First-principles data

| Compound | Case | Theory | Remark | ⁶⁷Zn NMR quadrupolar coupling parameter C_Q [MHz] |
|---|---|---|---|---|
| amorphous InGaZnO4 generated with a cooling rate of 270 K/ps | Zn atom (bonded to 4 O; 2.43 Å from the defect) at interstitial H (charge -1; as a hydroxyl; nearest metals Zn at 2.3 Å, Zn at 2.4 Å, In at 3.0 Å, Ga at 3.0 Å and In at 3.0 Å) | HSE06 on r²SCAN geometries | such values missed their lab check; a learned potential made the glass; metals trap two of the electrons, and in HSE06 such forms are almost never as stable as charge +1 | -31.7 |